We ran HSE06 on the point defect Cr_Ga in beta-Ga2O3 (charge +2, spin 1/2, on the Ga site with 4 O at a mean 1.84 Å, about Cs symmetry, nucleus: Ga with 6 O at 1.91 to 2.14 Å, 3.4 Å from the atom with the most spin, mean of 2 alike) (remark: the isotropic part lacks core polarization) and found that its ⁶⁹Ga A-tensor eigenvalue of least magnitude is 8.33 MHz, its ⁶⁹Ga A-tensor eigenvalue of intermediate magnitude is 8.54 MHz and its largest-magnitude principal value of the ⁶⁹Ga hyperfine tensor is 9.79 MHz.

When the reaction O-Hf(C5H5)(NMe2)2* + O3 → O-Hf(NMe2)2(C5H5O3)* (oxidant's insertion; following O-H* + HfCp(NMe2)3 → O-Hf(C5H5)(NMe2)2* + HNMe2; the grafted Hf is bonded to one O of the surface) on α-cristobalite SiO2(101) with 4.9 single silanols per nm² (1.63 nm² cell) is calculated with RPBE//r2SCAN+rVV10 (remark: not checked against measurements), the reaction energy ΔE, separated reactants → product is 0.04 eV and the energy change from the separated reactants to the product, at the best site located is -0.17 eV.

When the reaction N-H* + Hf(MeCp)2Me(OMe) → N-Hf(MeCp)2Me* + MeOH (Hf(MeCp)2Me(OMe) = methoxo(methyl)bis(methylcyclopentadienyl)hafnium) at a full inhibitor layer of acetylacetone (enol) (bound by Hacac + NH2* → C5H7O2* + NH3; 3.4 per nm²), less one molecule per cell, on amorphous Si3N4 surface with 4.3 NH2 nm⁻² and 4.3 NH nm⁻² (supercell area 1.16 nm², p_gas = 10 Pa) is calculated with transition-state theory on ωB97M-V//r2SCAN+rVV10 (remark: not checked against measurements; a higher saddle may lie on the way; a spectator ligand has slipped on or left its metal; its edge-sharing tetrahedra may be unusually reactive; one patch of a glass that a learned potential made; the slab has a lower form; with estimated vibrations), the log₁₀ of the net reaction rate per surface site (s⁻¹) at 150 °C, side reactions ignored is -32.2, the log₁₀ of the net reaction rate per surface site (s⁻¹) at 250 °C, side reactions ignored is -27.0 and the log₁₀ of the net reaction rate per surface site (s⁻¹) at 350 °C, side reactions ignored is -23.5.

When interstitial H near the interfaces of the Si(001)/SiO2/ZrO2 stack (6.5 Å into the Si from interface 1, the upper (001) face of Si against SiO2, bonded to 2 Si at charge +1, bonded to 1 Si at charge -1, Fermi level at the VBM of Si, against H2 molecules) is calculated with HSE06 (remark: one site in one model; its depth differs with its charge; not checked against measurements), the formation energy for a defect charge of +1 is 0.82 eV.

When gaseous InMe(tBu)⁺ (singlet, cation of: (tert-butyl)(methyl)indium) is calculated with ωB97X-D3(BJ), the ZPVE is 4.283 eV.

When the reactant complex of the gas-phase ligand exchange ScCl3 + SiH(CH3)3 → ScHCl2 + SiCl(CH3)3 (singlet) is calculated with ωB97X-D3(BJ), the silicon–chlorine distance for the bond that the reaction forms is 3.82 Å and the Mayer bond order (MBO) of the Si–Cl bond created during the reaction is 0.00.

We ran r2SCAN+rVV10 on the reaction Ru(chd)(CO)3 → C9H7O3Ru* + H* (by C-H scission; Ru(chd)(CO)3 = tricarbonyl(1,3-cyclohexadiene)ruthenium) at a full inhibitor layer of butanal (bound by butanal → C4H7O* + ½ H2; 3.8 per nm²), less one molecule per cell, on bare (0001) face of ruthenium (1.57 nm² surface unit cell) (remark: not checked against measurements; the inhibitors move aside, over an unknown barrier) and found that its reaction energy to the adsorbed products, relative to the separated reactants is -1.56 eV.

When a Si dangling bond (back-bonded to one Ge, one O and one Si) with added F near the interface between HfO2/SiO2 and Si0.5Ge0.5(001) strained to the Si lattice (0.4-Å depth in Si0.5Ge0.5 relative to interface 4, where the lower (001) face of Si0.5Ge0.5 meets SiO2) is calculated with HISS (remark: one site in one model; the site was built around H, so may be tight; a lower structure may be missing; not checked against measurements), the E_pass (vs. F2 molecules, E_F at Si0.5Ge0.5 midgap, exothermic if negative) is -5.71 eV and the passivation reaction energy (negative if exothermic) from HF, releasing 1/2 H2 (Fermi level at mid-gap of Si0.5Ge0.5) is -2.67 eV.

We ran r2SCAN on an O atom (bonded to 1 In, 1 Ga and 1 Zn; 2.93 Å from the defect) at interstitial H (charge -1; as H on metal; nearest metals Ga at 1.6 Å, Zn at 2.4 Å, Ga at 3.3 Å, Zn at 3.4 Å and Zn at 3.5 Å) in amorphous InGaZnO4 of low density (4.75 g/cm³) (remark: not checked against measurements; a learned potential made the glass; usually not the lowest form at this charge; without the cell's charged background, about 0.2 eV higher per unit of positive charge; with the core hole its sign may differ) and found that its initial-state chemical shift of the O 1s binding energy from its mean in the defect-free film is -0.11 eV and its initial-state ΔBE(O 1s) vs. the same atom without the defect is -0.07 eV.

We ran optB88-vdW//rev-vdW-DF2 on the reaction SiFCH3* → CH3* + SiF* on Si-terminated CoSi2(111) (remark: the same calculation in rev-vdW-DF2 missed its lab check) and found that its forward activation barrier from the adsorbed reactant is 1.41 eV.

We ran ωB97X-D3(BJ) on gaseous Rh(Me-amd)(CO)2 (name: dicarbonyl(N,N'-dimethylacetamidinato)rhodium) and found that its charge on the Rh atom from Hirshfeld population analysis (HPA) is 0.22 e, its Hirshfeld charge on the N,N'-dimethylacetamidinato ligand is -0.13 e and its Hirshfeld charge on each CO ligand is -0.04 e.

When CF4 on clean GaN(10-10) (undissociated, 1.01 molecules/nm²) is calculated with rev-vdW-DF2//r2SCAN+rVV10 (remark: not checked against measurements), the E_ads (negative for stable adsorption) is -0.20 eV.

We ran a collision-limit estimate on PBE0-D3(BJ) on the gas-phase reaction B(OH)3 → B(OH)2 + OH (remark: not checked against measurements) and found that its upper limit of log10 k∞ (k∞ in s⁻¹) at 200 °C is -47.1, its upper limit of log10 k∞ (k∞ in s⁻¹) at 300 °C is -35.6 and its upper limit of log10 k∞ (k∞ in s⁻¹) at 400 °C is -27.5.

When the gas-phase reaction SiCl3(Me-amd) → SiCl3 + Me-amd (Me-amd: N,N'-dimethylacetamidinato) is calculated with a collision-limit estimate on PBE0-D3(BJ) (remark: not checked against measurements), the upper limit of log10 k∞ (k∞ in s⁻¹) at 200 °C is -24.6, the upper limit of log10 k∞ (k∞ in s⁻¹) at 300 °C is -16.7 and the upper limit of log10 k∞ (k∞ in s⁻¹) at 400 °C is -11.2.

When the point defect Pb_Si in zinc blende Ge0.5Si0.5 is calculated with r2SCAN with HSE06 band edges, the sole stable charge state is 0.00 e.

When the point defect Ni_Hf in monoclinic HfO2 (charge -2, spin 1, about C1 symmetry, nucleus: Hf with 7 O at 1.97 to 2.28 Å, 3.78 Å from the atom with the most spin) is calculated with r2SCAN on HSE06 geometries, the ∫(ρ↑ − ρ↓) dV over the atom's Voronoi cell is 0.005 electrons.

When an isolated pair of neutral Ne and Ta atoms (lowest electronic state found, relative to the separate atoms) is calculated with scalar-relativistic r2SCAN (remark: not checked against measurements), the interaction energy at a separation of 0.6 Å is 577.5 eV and the interaction energy at a separation of 0.7 Å is 325.8 eV.

When the aqueous cleavage of the Si-O bond of Si(C2H5)(OH)2-OSiH3 (a cluster model of a low-k film or a silane's monolayer) by water (associative reaction in pure water with 3 more waters included explicitly) is calculated with ωB97M-V/C-PCM//B3LYP-D4 (remark: this method missed its lab check), the reactant-complex free energy at 25 °C, referenced to the free reactants is 13.3 kJ mol⁻¹, the G_rel of the intermediate (adduct, 25 °C, separated reactants as reference) is 116.7 kJ mol⁻¹ and the Gibbs free energy of the product complex relative to the separated reactants at 25 °C is 32.3 kJ mol⁻¹.

We ran RPBE//rev-vdW-DF2 on the reaction CH2CO* + O* → CHCO* + OH* on W(110) (remark: not checked against measurements) and found that its ΔE_rxn (species adsorbed separately) is 0.53 eV.

We ran LDA on MgO with the sodium chloride structure (+1% biaxially strained (001) film, I4/mmm structure, pseudo-cubic axes a ≤ b, single-domain fixed-strain response at 0 K) (remark: not checked against measurements; r2SCAN+rVV10 misses the rise in permittivity seen in real (Be,Mg)O films) and found that its secant permittivity along the film normal between ±1 MV/cm is 8.63, its field-induced polarization perpendicular to the film at 1 MV/cm is 0.68 μC cm⁻² and its out-of-plane W_st at 1 MV/cm is 0.34 J/cm³.

When the gas-phase insertion Ti(N(CH3)2)2Cl2 + SiH2 → Ti(N(CH3)2)2(SiH2Cl)Cl is calculated with ωB97X-D3(BJ), the Ti–Cl distance in the product (broken bond) is 3.67 Å, the Mayer bond order of the broken Ti-Cl bond in the product is 0.05, the d(Ti–Si) of the new bond in the product is 2.52 Å, the product Mayer bond order for the newly created Ti–Si bond is 0.89, the d(Si–Cl) of the new bond in the product is 2.10 Å and the product Mayer bond order for the newly created Si–Cl bond is 1.01.

When the gas-phase dissociative ionization e⁻ + SiEt → Si + C2H5⁺ + 2 e⁻ is calculated with r2SCAN-D4//ωB97X-D3(BJ) (remark: not checked against measurements), the 0 K thermochemical limit for the reaction is 10.90 eV.

We ran scalar-relativistic MP2 on an isolated pair of neutral Sr and Mo atoms (lowest electronic state found, spin-unrestricted) (remark: unlike r2SCAN's) and found that its net number of unpaired electrons at 1 Å is 0.00, its net number of unpaired electrons at 1.4 Å is 2, its net number of unpaired electrons at 1.5 Å is 2, its net number of unpaired electrons at 1.6 Å is 2 and its net number of unpaired electrons at 2.6 Å is 6.

We ran transition-state theory on PBE0-D3(BJ) on the gas-phase reaction HfCp(OtBu)3 → HfCp(OH)(OtBu)2 + Me2C=CH2 (remark: not checked against measurements) and found that its log10 k∞ (s⁻¹) at 200 °C is -14.5, its log10 k∞ (s⁻¹) at 300 °C is -9.7 and its log10 k∞ (s⁻¹) at 400 °C is -6.4.